First-principles data

the BaHfN2 (100) surface [P4/nmm, No. 129] (atoms: as cut) was studied in r²SCAN+rVV10, where its semilocal ionisation energy equals 3.45 eV and its semilocal electron affinity equals 1.83 eV.
Within r2SCAN meta-GGA, the (111) surface of Ca2HfO4 [Pbam] is found to have a semilocal ionisation energy of 5.25 eV and a semilocal electron affinity of 0.87 eV.
the KAg2VO4 (100) surface [I4/mcm, No. 140] (against: CdTe) was studied in r²SCAN+rVV10, where its semilocal ionisation energy equals 6.05 eV and its semilocal electron affinity equals 3.94 eV.
Within r²SCAN+rVV10, the Lu2YO3(OH)Se (0001) surface [R-3m, No. 166] is found to have a semilocal ionisation energy of 2.05 eV and a semilocal electron affinity of -0.13 eV.
Within r2SCAN meta-GGA, the Mg2ScAlO5 (11-20) surface [R3m, No. 160] is found to have a semilocal ionisation energy of 5.94 eV and a semilocal electron affinity of 1.18 eV.
the Pb2HfO6 (110) surface [P42/mnm, No. 136] was studied in r²SCAN+rVV10, where its semilocal ionisation energy equals 7.88 eV and its semilocal electron affinity equals 6.72 eV.
the Cu2Al2TeSe3 (112) surface [Fmm2, No. 42] was studied in r²SCAN+rVV10 (remark: a learned potential puts a cut that couldn't be used 0.12 J/m² lower), where its semilocal ionisation energy equals 5.04 eV and its semilocal electron affinity equals 3.83 eV.
the FrLiAl4Sb2Te4 (001) surface [I-4m2, No. 119] was studied in r²SCAN+rVV10, where its semilocal ionisation energy equals 1.74 eV and its semilocal electron affinity equals 0.35 eV.
Within r²SCAN+rVV10, the (100) surface of SnTeO4F2 [P21/c] (remark: about 2.7 eV less on a face of like energy) is found to have a semilocal ionisation energy of 9.75 eV and a semilocal electron affinity of 8.11 eV.
Within r²SCAN+rVV10, the (0001) surface of Sc2ON2H2 [P-3m1] is found to have a semilocal ionisation energy of 4.91 eV and a semilocal electron affinity of 1.82 eV.
Within r2SCAN meta-GGA, the (001) surface of Ca2ScAlO5 [Pnma] (remark: about 0.3 eV less on a face of like energy) is found to have a semilocal ionisation energy of 6.04 eV and a semilocal electron affinity of 1.80 eV.
Within r2SCAN meta-GGA, the Ra2Ba2O(O2)3 (001) surface [P4/nmm, No. 129] (remark: about 0.9 eV less on a face of like energy) is found to have a semilocal ionisation energy of 3.80 eV and a semilocal electron affinity of 1.67 eV.